Calculated properties

Compound & Space group & System & Method & Remark & Result \\
\hline
Ag$_3$AsSe$_4$ & P$\bar{4}$3m, cubic & neutral Ag-on-As antisite defect, 32-atom cell & DFT (r2SCAN) & - & mean outward shift of the defect site's first shell of neighbours 0.180 Å; largest shift of a host atom 0.180 Å \\
Mo$_4$RuPt$_2$Ni & Amm2, orthorhombic & - & DFT (r2SCAN) & - & volume 14.6 Å³/atom \\
La$_2$IrPt$_3$Ga$_4$ & C222, orthorhombic & - & hybrid DFT (HSE06) & - & density of states within about 0.4 eV of the Fermi level 0.459 states/eV per atom \\
VFe2Pt3 & P4/mmm & (110) surface, 7.6 Å film & DFT (r2SCAN) & doubtful & work function 4.81 eV \\
half-Heusler HoNiBi & - & - & v2-sregTM & - & net moment 1.26 μB/atom \\
Ge$_4$SSe$_3$ & Cmc2$_1$, orthorhombic & two-dimensional crystal, 2 layers & HLE16 & doubtful & ionization energy 6.00 eV \\
FeCoGaSi & F$\bar{4}$3m, cubic & neutral Ga vacancy, 32-atom cell & hybrid DFT (HSE06) & - & density of states within about 0.4 eV of the Fermi level 0.124 states/eV per atom \\
Cd$_3$STe$_2$ & Imm2, orthorhombic & - & HISS+SOC & - & calculated band gap 1.52 eV \\
Nb$_3$In & P4/mmm, tetragonal & In-site Hg, 1 in 8 & DFT (r2SCAN) & - & density of states within about 0.4 eV of the Fermi level 0.620 states/eV per atom \\
Sc3RuAg2 & - & (110) film, about 9 Å thick (on the ordered crystal's own axes), with Cd for the outermost Ag & HSE12 & - & work function 3.97 eV \\
HfZr$_4$In & P2/m, monoclinic & - & hybrid DFT (HSE06) & - & volume 22.7 Å³/atom \\
RbKGeF$_6$ & P3m1, trigonal & - & SevenNet-0 (machine-learned potential) & - & energy of formation -2.73 eV/atom \\
AuAsTe4 & C2/m & (010) surface, 8.4 Å film & DFT (PBEsol) & - & density of states within about 0.2 eV of the Fermi level 0.571 states/eV per atom \\
ZrTi$_3$C$_2$S$_2$ & P3m1, trigonal & (11$\bar{2}$0) facet, 6.5 Å film & DFT-LDA & - & calculated band gap 0.00 eV \\
hcp Fe & P63/mmc & Co substituting for Fe, 1 in 36 & DFT (r2SCAN) & - & lattice constant a 2.521 Å; lattice constant c 4.388 Å; change in volume per atom 22.47 % \\
CdZn$_5$Se$_6$ & C222, orthorhombic & Zn-site Fe (site 1 of 3), 1 in 10 & TASK & - & net spin moment of the cell 4 μB; largest spin moment on one atom 3.563 μB \\